Sr2BaSiO5 (I4/mcm), (101)-oriented surface by r2SCAN meta-GGA (remark: on (101), with the saddle 0.09 eV below the gas) → barrier to splitting gaseous H2 in r2SCAN 0 eV